At the r²SCAN+rVV10 level, the Au(111)/S-terminated 211 MAX-type Ti2SC(0001) interface shows an interface separation energy of 1.07 J/m2, a min(W_sep, 2γ_metal) of 1.07 J/m2, a θ_c of 97 degrees and an interface distance d_int of 2.57 Å.
At the r²SCAN+rVV10 level, the TiN(001)/W5Si3-type Mo5Si3(101) interface shows an interface separation energy of 2.88 J/m2, a min(W_sep, 2γ_metal) of 2.88 J/m2, a θ_c of 52 degrees and an interface distance d_int of 1.74 Å.
According to r²SCAN+rVV10, CaO2(001) covered by MgF2(100) has a work of separation per unit area of 0.45 J/m2, a shortest interfacial contact distance of 2.11 Å and an interfacial dipole of 1.67 eV.
According to r²SCAN+rVV10, the Ni(001)/fluorite-type CaF2(111) interface (remark: this method failed a lab check: a work of adhesion's change between two substrates) has an interface separation energy of 0.61 J/m2, a min(W_sep, 2γ_metal) of 0.61 J/m2 and a θ_c of 142 degrees.
At the r²SCAN+rVV10 level, PtS(101) covered by TmN(100) shows a work of separation per unit area of 1.55 J/m2, a shortest interfacial contact distance of 2.28 Å and an interfacial dipole of -1.30 eV.
At the r²SCAN+rVV10 level, ZnGa2O4(110) covered by ZnSb(010) shows a work of separation per unit area of 0.92 J/m2, a shortest interfacial contact distance of 1.93 Å and an interfacial dipole of -0.05 eV.
According to r²SCAN+rVV10, I4/mcm Ni2B(110) on P6/mmm YbSi2(11-20) has a work of separation per unit area of 3.99 J/m2 and a shortest interfacial contact distance of 2.12 Å.
At the r²SCAN+rVV10 level, monoclinic HfZrO4(102) [ferroelectric hafnia (210)] covered by CaPtF6(01-12) shows a work of separation per unit area of 1.06 J/m2, a shortest interfacial contact distance of 2.10 Å and an interfacial dipole of 0.30 eV.
According to r²SCAN+rVV10, ScVO4(100) covered by BaZnOS(110) has a work of separation per unit area of 1.00 J/m2, a shortest interfacial contact distance of 2.01 Å and an interfacial dipole of -0.82 eV.
According to r²SCAN+rVV10, HgCdTe2(001) [zincblende (100)] covered by TiAlN2(001) [rock salt (100)] (remark: this method failed a lab check: work of separation) has a work of separation per unit area of 1.10 J/m2.
At the r²SCAN+rVV10 level, SiGe(110) covered by MgPd(110) (remark: this method failed a lab check: work of separation) shows a work of separation per unit area of 2.39 J/m2.
At the r²SCAN+rVV10 level, Ti4O5(101) covered by NiGe(101) shows a work of separation per unit area of 3.37 J/m2, a shortest interfacial contact distance of 2.45 Å and a contact potential difference (CPD) of 1.51 eV.
At the r²SCAN+rVV10 level, Pa-3 PdAs2(110) on F-43m BAs(110) (remark: this method failed a lab check: work of separation) shows a work of separation per unit area of 1.65 J/m2.
According to r²SCAN+rVV10, InGaP2(112) [zincblende (110)] covered by MoSe2(0001) has a work of separation per unit area of 0.27 J/m2, a shortest interfacial contact distance of 3.40 Å and an interfacial dipole of -0.07 eV.
According to r²SCAN+rVV10, NbFeSb(110) covered by LaSb(100) (remark: this method failed a lab check: work of separation) has a work of separation per unit area of 1.67 J/m2.
At the r²SCAN+rVV10 level, GaS(0001) covered by NiSb2(010) (remark: this method failed a lab check: work of separation) shows a work of separation per unit area of 0.24 J/m2.
According to r²SCAN+rVV10, the Cu(111)/W5Si3-type W5Si3(101) interface has an interface separation energy of 3.49 J/m2, a min(W_sep, 2γ_metal) of 3.49 J/m2, a θ_c of 28 degrees and an interface distance d_int of 1.86 Å.
At the r²SCAN+rVV10 level, NdS2(100) covered by BaTe3(001) shows a work of separation per unit area of 0.32 J/m2, a shortest interfacial contact distance of 3.41 Å and an interfacial dipole of -0.47 eV.
According to r²SCAN+rVV10, P63/mmc Cr2AlC(0001) on Cmcm Y3Ge4(001) has a work of separation per unit area of 3.56 J/m2, a shortest interfacial contact distance of 2.44 Å and a contact potential difference (CPD) of 0.30 eV.
At the r²SCAN+rVV10 level, Pbcm TlF(001) on P63/mmc MgMoN2(10-10) shows a work of separation per unit area of 1.02 J/m2, a shortest interfacial contact distance of 1.97 Å and an interfacial dipole of -0.46 eV.
According to r²SCAN+rVV10, CeO2(111) covered by LiTl(110) (remark: this method failed a lab check: work of separation) has a work of separation per unit area of 1.14 J/m2.
At the r²SCAN+rVV10 level, TaNi3(100) covered by LaZn5(11-21) shows a work of separation per unit area of 3.60 J/m2, a shortest interfacial contact distance of 2.44 Å and a contact potential difference (CPD) of -1.30 eV.
At the r²SCAN+rVV10 level, RbIO3(11-20) covered by TiTe2(0001) (remark: this method failed a lab check: work of separation) shows a work of separation per unit area of 0.24 J/m2.
At the r²SCAN+rVV10 level, Cu2CdGeSe4(001) covered by Co2MnSi(110) (remark: this method failed a lab check: work of separation) shows a work of separation per unit area of 1.50 J/m2.